Computed values

Task: estimate the r2SCAN+rVV10 result for the (123) surface of Ag2HgGeTe4 (I-4) (remark: may be polar).
Answer: surface energy 0.42 J/m2